Crystal	Space group	System	Theory	Remark	Result
monoclinic hafnia	P21/c	(Nb_Hf–Sc_Hf) defect complex, defect charge +1, electron spin 1/2, point symmetry ~C1	HSE06	-	total net spin on hafnium atoms -0.03 electrons; total net spin on niobium atoms 0.00 electrons; total net spin on oxygen atoms 1.04 electrons; total net spin on scandium atoms -0.01 electrons
HfSiO4	I41/amd	Ti on Hf's site next to a vacancy of O, charge -2, spin 1, about Cs symmetry	r2SCAN on HSE06 geometries	-	total net spin on hafnium atoms 0.11 electrons; total net spin on oxygen atoms 0.23 electrons; total net spin on silicon atoms 0.07 electrons; total net spin on titanium atoms 1.59 electrons
HfZrO4	Pc	La on Hf's site next to a vacancy of O, polar orthorhombic phase, Hf and Zr in alternate (001) planes, charge +2, spin 1/2, on the O site with 2 Hf and 1 Zr at a mean 2.11 Å, about C1 symmetry	PBEsol on HSE06 geometries	the defect's images may have set the spin's place	total net spin on hafnium atoms -0.02 electrons; total net spin on lanthanum atoms 0.01 electrons; total net spin on oxygen atoms 1.02 electrons; total net spin on zirconium atoms -0.01 electrons
bixbyite indium(III) oxide	Ia-3	(Hf_In–Zn_In) defect complex, S = 1/2 center of charge +1 and roughly C1 symmetry, on one In site coordinated by 6 O at 2.19 Å on average and another by 6 O at 2.19 Å on average	r2SCAN on HSE06 geometries	a lower, rearranged state exists	total net spin on hafnium atoms 0.00 electrons; total net spin on indium atoms -0.02 electrons; total net spin on oxygen atoms 0.98 electrons; total net spin on zinc atoms 0.04 electrons
monoclinic zirconium dioxide	-	(Hf_Zr–Mg_Zr) defect complex, defect charge -1, electron spin 1/2, point symmetry ~C1	r2SCAN on HSE06 geometries	this charge is never the stable one	total net spin on hafnium atoms -0.01 electrons; total net spin on magnesium atoms 0.00 electrons; total net spin on oxygen atoms 1.04 electrons; total net spin on zirconium atoms -0.02 electrons
beta-silicon nitride	P63/m	(Hf_Si–O_i) defect complex, defect charge -1, electron spin 1/2, point symmetry ~C1	PBEsol on HSE06 geometries	this charge is never the stable one	total net spin on hafnium atoms -0.01 electrons; total net spin on nitrogen atoms 0.54 electrons; total net spin on oxygen atoms 0.45 electrons; total net spin on silicon atoms 0.01 electrons